Relaxed structures from a DFT study of SiCl4 adsorbed on Si-terminated PtSi(011) (axes b < a < c) precovered with 17.7 Pt per nm²

They can include metastable forms and reference structures, such as a clean host or a free molecule. Learned potentials proposed many of the starting structures, and made any amorphous part.

A slab (Cl4Pt76Si49), relaxed in rev-vdW-DF2 with the first 48 atoms held:
129
Lattice="13.2958 0 0 -5.9615 11.8844 0 0 0 30" pbc="T T F"
Si 6.135 1.099 6
Si 12.101 1.52 6
Si 1.321 4.07 6
Si 7.286 4.491 6
Si -3.494 7.041 6
Si 2.472 7.462 6
Si 4.988 10.012 6
Si -2.342 10.433 6
Pt 3.877 0.831 6.859
Pt 8.06 2.352 6.859
Pt -0.938 3.802 6.859
Pt 3.245 5.323 6.859
Pt 7.544 6.773 6.859
Pt -1.569 8.294 6.859
Pt 2.729 9.744 6.859
Pt 6.912 11.265 6.859
Pt 10.164 0.376 7.21
Pt 1.167 1.826 7.21
Pt 5.35 3.347 7.21
Pt 9.648 4.797 7.21
Pt 0.535 6.318 7.21
Pt 4.834 7.768 7.21
Pt -4.279 9.289 7.21
Pt 0.019 10.739 7.21
Si 7.906 0.108 8.069
Si 10.422 2.658 8.069
Si 3.091 3.079 8.069
Si 5.607 5.629 8.069
Si -1.723 6.051 8.069
Si 0.793 8.601 8.069
Si 6.758 9.022 8.069
Si -4.021 11.572 8.069
Si 4.608 0.151 9.099
Si 7.124 2.701 9.099
Si -0.206 3.122 9.099
Si 2.31 5.672 9.099
Si 8.275 6.093 9.099
Si -2.505 8.643 9.099
Si 3.461 9.065 9.099
Si 5.977 11.615 9.099
Pt 0.567 0.984 9.958
Pt 4.866 2.433 9.958
Pt 9.049 3.955 9.958
Pt 0.051 5.405 9.958
Pt 4.234 6.926 9.958
Pt 8.533 8.376 9.958
Pt -0.58 9.897 9.958
Pt 3.719 11.347 9.958
Pt 11.15 1.954 10.243
Pt 2.164 3.427 10.227
Pt 5.83 9.372 10.227
Pt 6.941 0.462 10.258
Pt 6.345 4.945 10.309
Pt -2.688 6.404 10.258
Pt 1.52 7.895 10.25
Pt -3.281 10.886 10.307
Si 8.871 1.702 11.128
Si -1.948 4.263 11.08
Si -0.751 7.637 11.132
Si 1.72 10.207 11.082
Si 2.928 1.272 11.191
Si 4.113 4.624 11.199
Si 6.595 7.217 11.183
Si 7.781 10.567 11.191
Si 0.785 4.66 12.208
Si 4.46 10.602 12.21
Si -0.436 1.236 12.304
Si 5.504 1.674 12.263
Si 8.013 4.261 12.282
Si 3.235 7.187 12.302
Si 9.175 7.609 12.261
Si -1.611 10.208 12.283
Pt 1.546 2.458 12.783
Pt 5.219 8.399 12.783
Pt 10.449 1.057 12.898
Pt 0.822 6.99 12.926
Pt 10.04 5.431 12.993
Pt 0.41 11.377 12.994
Pt -1.189 3.486 13.143
Pt 5.672 3.948 13.148
Pt 2.482 9.429 13.143
Pt -3.944 9.875 13.132
Pt 3.047 5.022 13.241
Pt 6.737 10.948 13.246
Pt 7.809 2.008 13.261
Pt -1.813 7.949 13.258
Pt 3.611 0.493 13.374
Pt 7.289 6.435 13.355
Si 9.798 3.261 14.21
Si 0.173 9.206 14.21
Si -0.986 5.784 14.277
Si 2.695 11.734 14.278
Si 4.394 2.445 14.682
Si 8.065 8.379 14.707
Pt 0.057 1.5 14.884
Si 5.469 5.69 14.926
Pt 3.741 7.419 14.878
Si -4.238 11.61 14.88
Pt 2.232 3.279 15.317
Pt 5.901 9.219 15.325
Pt 1.557 5.872 15.424
Pt 5.21 11.813 15.373
Pt 6.447 1.836 15.815
Pt -0.289 4.089 15.85
Pt -3.177 7.773 15.816
Pt 3.381 10.022 15.841
Pt 10.514 5.134 15.956
Pt 0.893 11.075 15.952
Pt 4.426 0.116 16.129
Pt 11.004 2.428 16.06
Pt 8.079 6.061 16.125
Pt 1.377 8.371 16.061
Pt 8.559 3.413 16.223
Pt -1.07 9.357 16.221
Pt 8.906 0.796 16.422
Pt -0.722 6.739 16.415
Pt 3.735 5.196 16.601
Pt 7.391 11.175 16.609
Pt 6.199 4.317 16.73
Pt -3.437 10.273 16.673
Pt 2.038 1.069 16.853
Pt 5.687 7.009 16.896
Pt 4.174 2.632 17.066
Pt 7.835 8.59 17.087
Cl 4.457 8.287 19.247
Cl 5.763 11.363 19.335
Cl 7.71 8.694 19.888
Si 5.836 9.502 20.148
Cl 5.451 9.595 22.139

A slab (Cl4Pt76Si49), relaxed in rev-vdW-DF2 with the first 48 atoms held:
129
Lattice="13.2958 0 0 -5.9615 11.8844 0 0 0 30" pbc="T T F"
Si 6.135 1.099 6
Si 12.101 1.52 6
Si 1.321 4.07 6
Si 7.286 4.491 6
Si -3.494 7.041 6
Si 2.472 7.462 6
Si 4.988 10.012 6
Si -2.342 10.433 6
Pt 3.877 0.831 6.859
Pt 8.06 2.352 6.859
Pt -0.938 3.802 6.859
Pt 3.245 5.323 6.859
Pt 7.544 6.773 6.859
Pt -1.569 8.294 6.859
Pt 2.729 9.744 6.859
Pt 6.912 11.265 6.859
Pt 10.164 0.376 7.21
Pt 1.167 1.826 7.21
Pt 5.35 3.347 7.21
Pt 9.648 4.797 7.21
Pt 0.535 6.318 7.21
Pt 4.834 7.768 7.21
Pt -4.279 9.289 7.21
Pt 0.019 10.739 7.21
Si 7.906 0.108 8.069
Si 10.422 2.658 8.069
Si 3.091 3.079 8.069
Si 5.607 5.629 8.069
Si -1.723 6.051 8.069
Si 0.793 8.601 8.069
Si 6.758 9.022 8.069
Si -4.021 11.572 8.069
Si 4.608 0.151 9.099
Si 7.124 2.701 9.099
Si -0.206 3.122 9.099
Si 2.31 5.672 9.099
Si 8.275 6.093 9.099
Si -2.505 8.643 9.099
Si 3.461 9.065 9.099
Si 5.977 11.615 9.099
Pt 0.567 0.984 9.958
Pt 4.866 2.433 9.958
Pt 9.049 3.955 9.958
Pt 0.051 5.405 9.958
Pt 4.234 6.926 9.958
Pt 8.533 8.376 9.958
Pt -0.58 9.897 9.958
Pt 3.719 11.347 9.958
Pt 11.15 1.953 10.244
Pt 2.164 3.427 10.227
Pt 5.83 9.372 10.227
Pt 6.941 0.462 10.258
Pt 6.345 4.944 10.309
Pt -2.688 6.404 10.259
Pt 1.52 7.895 10.25
Pt -3.281 10.886 10.307
Si 8.872 1.702 11.129
Si -1.948 4.263 11.08
Si -0.751 7.637 11.132
Si 1.72 10.207 11.082
Si 2.928 1.272 11.191
Si 4.113 4.624 11.198
Si 6.595 7.217 11.183
Si 7.781 10.566 11.191
Si 0.785 4.659 12.208
Si 4.459 10.601 12.21
Si -0.435 1.235 12.304
Si 5.504 1.673 12.263
Si 8.013 4.26 12.282
Si 3.235 7.186 12.302
Si 9.175 7.609 12.261
Si -1.611 10.207 12.283
Pt 1.547 2.458 12.783
Pt 5.219 8.399 12.782
Pt 10.449 1.056 12.899
Pt 0.822 6.989 12.926
Pt 10.04 5.43 12.993
Pt 0.411 11.377 12.994
Pt -1.189 3.485 13.142
Pt 5.672 3.947 13.148
Pt 2.482 9.427 13.143
Pt -3.944 9.874 13.133
Pt 3.047 5.021 13.241
Pt 6.736 10.948 13.245
Pt 7.809 2.008 13.261
Pt -1.813 7.948 13.258
Pt 3.612 0.493 13.374
Pt 7.289 6.434 13.355
Si 9.798 3.261 14.21
Si 0.173 9.206 14.21
Si -0.986 5.783 14.277
Si 2.695 11.733 14.277
Si 4.396 2.445 14.682
Si 8.067 8.378 14.708
Pt 0.058 1.499 14.884
Si 5.47 5.688 14.927
Pt 3.742 7.417 14.877
Si -4.236 11.609 14.881
Pt 2.233 3.277 15.317
Pt 5.903 9.218 15.324
Pt 1.558 5.87 15.424
Pt 5.212 11.812 15.375
Pt 6.448 1.834 15.817
Pt -0.288 4.088 15.849
Pt -3.176 7.772 15.818
Pt 3.382 10.021 15.84
Pt 10.515 5.132 15.957
Pt 0.894 11.074 15.952
Pt 4.427 0.115 16.129
Pt 11.005 2.426 16.059
Pt 8.08 6.06 16.125
Pt 1.378 8.37 16.06
Pt 8.56 3.412 16.224
Pt -1.069 9.355 16.222
Pt 8.907 0.794 16.421
Pt -0.721 6.738 16.415
Pt 3.736 5.194 16.601
Pt 7.392 11.173 16.61
Pt 6.2 4.316 16.73
Pt -3.436 10.272 16.675
Pt 2.039 1.068 16.854
Pt 5.688 7.008 16.896
Pt 4.175 2.63 17.066
Pt 7.836 8.588 17.088
Cl 4.451 8.284 19.242
Cl 5.757 11.359 19.338
Cl 7.704 8.69 19.89
Si 5.829 9.497 20.148
Cl 5.439 9.585 22.138

A slab (Cl4Pt76Si49), relaxed in rev-vdW-DF2 with the first 48 atoms held:
129
Lattice="13.2958 0 0 -5.9615 11.8844 0 0 0 30" pbc="T T F"
Si 6.135 1.099 6
Si 12.101 1.52 6
Si 1.321 4.07 6
Si 7.286 4.491 6
Si -3.494 7.041 6
Si 2.472 7.462 6
Si 4.988 10.012 6
Si -2.342 10.433 6
Pt 3.877 0.831 6.859
Pt 8.06 2.352 6.859
Pt -0.938 3.802 6.859
Pt 3.245 5.323 6.859
Pt 7.544 6.773 6.859
Pt -1.569 8.294 6.859
Pt 2.729 9.744 6.859
Pt 6.912 11.265 6.859
Pt 10.164 0.376 7.21
Pt 1.167 1.826 7.21
Pt 5.35 3.347 7.21
Pt 9.648 4.797 7.21
Pt 0.535 6.318 7.21
Pt 4.834 7.768 7.21
Pt -4.279 9.289 7.21
Pt 0.019 10.739 7.21
Si 7.906 0.108 8.069
Si 10.422 2.658 8.069
Si 3.091 3.079 8.069
Si 5.607 5.629 8.069
Si -1.723 6.051 8.069
Si 0.793 8.601 8.069
Si 6.758 9.022 8.069
Si -4.021 11.572 8.069
Si 4.608 0.151 9.099
Si 7.124 2.701 9.099
Si -0.206 3.122 9.099
Si 2.31 5.672 9.099
Si 8.275 6.093 9.099
Si -2.505 8.643 9.099
Si 3.461 9.065 9.099
Si 5.977 11.615 9.099
Pt 0.567 0.984 9.958
Pt 4.866 2.433 9.958
Pt 9.049 3.955 9.958
Pt 0.051 5.405 9.958
Pt 4.234 6.926 9.958
Pt 8.533 8.376 9.958
Pt -0.58 9.897 9.958
Pt 3.719 11.347 9.958
Pt 11.151 1.952 10.245
Pt 2.164 3.429 10.229
Pt 1.521 7.894 10.249
Pt 5.832 9.37 10.229
Pt 6.941 0.461 10.257
Pt 6.345 4.945 10.308
Pt -2.688 6.405 10.256
Pt -3.283 10.887 10.307
Si 8.877 1.697 11.127
Si -1.948 4.264 11.078
Si -0.75 7.638 11.131
Si 1.72 10.206 11.081
Si 2.923 1.275 11.185
Si 4.112 4.625 11.2
Si 6.594 7.215 11.19
Si 7.781 10.566 11.198
Si 0.789 4.659 12.209
Si 4.458 10.599 12.208
Si -0.426 1.241 12.304
Si 5.505 1.669 12.258
Si 8.013 4.265 12.282
Si 3.237 7.185 12.303
Si 9.172 7.617 12.262
Si -1.613 10.207 12.28
Pt 1.554 2.463 12.791
Pt 5.219 8.401 12.789
Pt 10.452 1.048 12.909
Pt 0.823 6.99 12.923
Pt 10.039 5.435 12.985
Pt 0.413 11.376 12.991
Pt -1.189 3.48 13.138
Pt 5.676 3.941 13.143
Pt 2.481 9.425 13.142
Pt -3.951 9.889 13.145
Pt 3.056 5.021 13.249
Pt 6.725 10.961 13.247
Pt 7.812 2.007 13.253
Pt -1.817 7.952 13.255
Pt 3.613 0.492 13.36
Pt 7.281 6.436 13.372
Si 9.797 3.26 14.2
Si 0.17 9.209 14.206
Si -0.984 5.786 14.261
Si 2.69 11.73 14.274
Si 4.383 2.439 14.678
Si 8.056 8.395 14.679
Pt 0.071 1.491 14.887
Si 5.413 5.677 14.9
Pt 3.734 7.438 14.891
Si -4.188 11.631 14.925
Pt 2.232 3.283 15.334
Pt 5.897 9.23 15.327
Pt 1.562 5.878 15.427
Pt 5.217 11.823 15.402
Pt 6.442 1.846 15.803
Pt -0.289 4.096 15.832
Pt -3.185 7.788 15.818
Pt 10.513 5.145 15.937
Pt 3.378 10.038 15.853
Pt 0.885 11.085 15.949
Pt 4.414 0.127 16.126
Pt 11 2.443 16.051
Pt 8.086 6.069 16.13
Pt 1.373 8.383 16.057
Pt 8.553 3.425 16.211
Pt -1.072 9.365 16.218
Pt 8.9 0.808 16.409
Pt -0.725 6.747 16.397
Pt 3.729 5.219 16.634
Pt 7.395 11.163 16.616
Pt 6.192 4.336 16.701
Pt -3.433 10.271 16.721
Pt 2.026 1.074 16.903
Pt 5.7 7.019 16.868
Pt 4.179 2.646 17.065
Pt 7.84 8.585 17.065
Cl -1.428 2.994 19.164
Cl 6.065 11.563 19.449
Cl 1.493 1.543 19.8
Si -0.528 1.45 20.138
Cl 12.433 1.589 22.137

A slab (Cl4Pt76Si49), relaxed in rev-vdW-DF2 with the first 48 atoms held:
129
Lattice="13.2958 0 0 -5.9615 11.8844 0 0 0 30" pbc="T T F"
Si 6.135 1.099 6
Si 12.101 1.52 6
Si 1.321 4.07 6
Si 7.286 4.491 6
Si -3.494 7.041 6
Si 2.472 7.462 6
Si 4.988 10.012 6
Si -2.342 10.433 6
Pt 3.877 0.831 6.859
Pt 8.06 2.352 6.859
Pt -0.938 3.802 6.859
Pt 3.245 5.323 6.859
Pt 7.544 6.773 6.859
Pt -1.569 8.294 6.859
Pt 2.729 9.744 6.859
Pt 6.912 11.265 6.859
Pt 10.164 0.376 7.21
Pt 1.167 1.826 7.21
Pt 5.35 3.347 7.21
Pt 9.648 4.797 7.21
Pt 0.535 6.318 7.21
Pt 4.834 7.768 7.21
Pt -4.279 9.289 7.21
Pt 0.019 10.739 7.21
Si 7.906 0.108 8.069
Si 10.422 2.658 8.069
Si 3.091 3.079 8.069
Si 5.607 5.629 8.069
Si -1.723 6.051 8.069
Si 0.793 8.601 8.069
Si 6.758 9.022 8.069
Si -4.021 11.572 8.069
Si 4.608 0.151 9.099
Si 7.124 2.701 9.099
Si -0.206 3.122 9.099
Si 2.31 5.672 9.099
Si 8.275 6.093 9.099
Si -2.505 8.643 9.099
Si 3.461 9.065 9.099
Si 5.977 11.615 9.099
Pt 0.567 0.984 9.958
Pt 4.866 2.433 9.958
Pt 9.049 3.955 9.958
Pt 0.051 5.405 9.958
Pt 4.234 6.926 9.958
Pt 8.533 8.376 9.958
Pt -0.58 9.897 9.958
Pt 3.719 11.347 9.958
Pt 11.151 1.954 10.24
Pt 2.164 3.428 10.229
Pt 5.83 9.37 10.228
Pt 6.94 0.46 10.257
Pt 6.345 4.944 10.307
Pt -2.688 6.404 10.258
Pt 1.521 7.896 10.251
Pt -3.281 10.887 10.307
Si 8.873 1.7 11.124
Si -1.946 4.263 11.078
Si -0.751 7.639 11.131
Si 1.723 10.207 11.088
Si 2.925 1.273 11.191
Si 4.113 4.624 11.199
Si 6.593 7.215 11.187
Si 7.782 10.566 11.191
Si 0.79 4.663 12.209
Si 4.461 10.603 12.212
Si -0.428 1.237 12.303
Si 5.502 1.664 12.26
Si 8.015 4.26 12.283
Si 3.23 7.189 12.302
Si 9.172 7.607 12.259
Si -1.609 10.207 12.282
Pt 1.551 2.463 12.789
Pt 5.215 8.399 12.786
Pt 10.455 1.059 12.89
Pt 0.823 6.997 12.923
Pt 10.04 5.43 12.987
Pt 0.412 11.373 12.992
Pt -1.183 3.486 13.139
Pt 5.674 3.937 13.141
Pt -3.944 9.878 13.137
Pt 3.054 5.021 13.247
Pt 2.489 9.438 13.153
Pt 6.737 10.951 13.246
Pt 7.81 2.004 13.256
Pt -1.816 7.951 13.258
Pt 3.607 0.489 13.372
Pt 7.277 6.429 13.366
Si 9.807 3.251 14.202
Si 0.174 9.209 14.213
Si -0.989 5.792 14.271
Si 2.703 11.753 14.306
Si 4.377 2.441 14.679
Si 8.051 8.382 14.676
Pt 0.058 1.49 14.882
Si 5.411 5.674 14.897
Pt 3.726 7.433 14.888
Si -4.228 11.605 14.9
Pt 2.225 3.284 15.331
Pt 5.894 9.223 15.32
Pt 1.55 5.876 15.42
Pt 5.199 11.818 15.367
Pt 6.438 1.84 15.789
Pt -0.295 4.091 15.835
Pt -3.189 7.782 15.809
Pt 10.509 5.139 15.945
Pt 3.373 10.023 15.866
Pt 0.881 11.078 15.953
Pt 4.415 0.12 16.136
Pt 10.996 2.435 16.06
Pt 8.081 6.064 16.131
Pt 1.366 8.375 16.068
Pt 8.548 3.418 16.201
Pt -1.081 9.36 16.219
Pt -0.731 6.742 16.412
Pt 8.896 0.792 16.452
Pt 3.724 5.214 16.624
Pt 7.379 11.164 16.611
Pt 6.188 4.328 16.698
Pt -3.445 10.273 16.705
Pt 2.026 1.073 16.865
Pt 5.694 7.015 16.865
Pt 4.171 2.639 17.066
Pt 7.835 8.582 17.061
Cl 12.08 2.309 19.068
Cl 5.557 10.914 19.298
Cl 8.969 1.173 19.5
Si 10.94 0.869 19.96
Cl 11.173 0.981 21.975

A slab (Cl4Pt76Si49), relaxed in rev-vdW-DF2 with the first 48 atoms held:
129
Lattice="13.2958 0 0 -5.9615 11.8844 0 0 0 30" pbc="T T F"
Si 6.135 1.099 6
Si 12.101 1.52 6
Si 1.321 4.07 6
Si 7.286 4.491 6
Si -3.494 7.041 6
Si 2.472 7.462 6
Si 4.988 10.012 6
Si -2.342 10.433 6
Pt 3.877 0.831 6.859
Pt 8.06 2.352 6.859
Pt -0.938 3.802 6.859
Pt 3.245 5.323 6.859
Pt 7.544 6.773 6.859
Pt -1.569 8.294 6.859
Pt 2.729 9.744 6.859
Pt 6.912 11.265 6.859
Pt 10.164 0.376 7.21
Pt 1.167 1.826 7.21
Pt 5.35 3.347 7.21
Pt 9.648 4.797 7.21
Pt 0.535 6.318 7.21
Pt 4.834 7.768 7.21
Pt -4.279 9.289 7.21
Pt 0.019 10.739 7.21
Si 7.906 0.108 8.069
Si 10.422 2.658 8.069
Si 3.091 3.079 8.069
Si 5.607 5.629 8.069
Si -1.723 6.051 8.069
Si 0.793 8.601 8.069
Si 6.758 9.022 8.069
Si -4.021 11.572 8.069
Si 4.608 0.151 9.099
Si 7.124 2.701 9.099
Si -0.206 3.122 9.099
Si 2.31 5.672 9.099
Si 8.275 6.093 9.099
Si -2.505 8.643 9.099
Si 3.461 9.065 9.099
Si 5.977 11.615 9.099
Pt 0.567 0.984 9.958
Pt 4.866 2.433 9.958
Pt 9.049 3.955 9.958
Pt 0.051 5.405 9.958
Pt 4.234 6.926 9.958
Pt 8.533 8.376 9.958
Pt -0.58 9.897 9.958
Pt 3.719 11.347 9.958
Pt 11.15 1.952 10.246
Pt 2.164 3.428 10.229
Pt 1.522 7.894 10.246
Pt 5.831 9.37 10.23
Pt 6.941 0.462 10.257
Pt 6.345 4.946 10.31
Pt -2.689 6.404 10.257
Pt -3.284 10.886 10.306
Si 8.876 1.698 11.13
Si -1.948 4.264 11.079
Si -0.75 7.636 11.126
Si 1.719 10.206 11.077
Si 2.926 1.273 11.186
Si 4.112 4.625 11.197
Si 6.591 7.218 11.189
Si 7.779 10.566 11.199
Si 0.79 4.657 12.207
Si 4.456 10.602 12.21
Si -0.432 1.238 12.306
Si 5.505 1.668 12.258
Si 8.014 4.263 12.281
Si 3.246 7.188 12.304
Si 9.17 7.61 12.264
Si -1.614 10.204 12.28
Pt 1.551 2.458 12.787
Pt 5.227 8.41 12.797
Pt 10.451 1.05 12.914
Pt 0.827 6.988 12.916
Pt 10.04 5.432 12.989
Pt 0.411 11.374 12.991
Pt -1.187 3.482 13.14
Pt 5.674 3.939 13.142
Pt 2.48 9.423 13.135
Pt -3.952 9.877 13.135
Pt 3.056 5.022 13.245
Pt 7.809 2.009 13.257
Pt -1.813 7.946 13.25
Pt 6.726 10.955 13.254
Pt 3.613 0.488 13.364
Pt 7.281 6.435 13.364
Si 9.802 3.26 14.204
Si 0.175 9.201 14.2
Si -0.972 5.783 14.267
Si 2.682 11.733 14.268
Si 4.39 2.435 14.681
Si 8.044 8.388 14.704
Pt 0.063 1.497 14.887
Si 5.424 5.671 14.902
Pt 3.737 7.433 14.884
Si -4.22 11.621 14.885
Pt 2.235 3.284 15.324
Pt 1.558 5.877 15.418
Pt 5.893 9.232 15.365
Pt 5.221 11.822 15.41
Pt 6.447 1.842 15.822
Pt -0.286 4.093 15.848
Pt -3.183 7.785 15.784
Pt 3.376 10.034 15.829
Pt 10.518 5.141 15.936
Pt 0.891 11.081 15.954
Pt 4.424 0.127 16.126
Pt 11.004 2.438 16.061
Pt 8.088 6.064 16.118
Pt 1.375 8.38 16.057
Pt 8.558 3.421 16.215
Pt -1.072 9.362 16.204
Pt 8.904 0.805 16.405
Pt -0.725 6.747 16.405
Pt 3.733 5.213 16.617
Pt 7.398 11.173 16.621
Pt 6.199 4.332 16.714
Pt -3.434 10.28 16.673
Pt 2.039 1.075 16.862
Pt 5.699 7.011 16.865
Pt 4.177 2.644 17.066
Pt 7.839 8.587 17.098
Cl 9.93 5.849 19.544
Cl -2.051 8.914 19.721
Cl 7.934 8.508 19.832
Si -3.539 7.69 20.371
Cl -3.506 7.57 22.399
